At the HSE06 hybrid DFT level, Cd2PbHg3S3Se3 (P31m) shows a theoretical E_gap of 1.19 eV. At the HSE06@PBE level, a free-standing 2D crystal of BP shows a theoretical E_gap of 1.36 eV.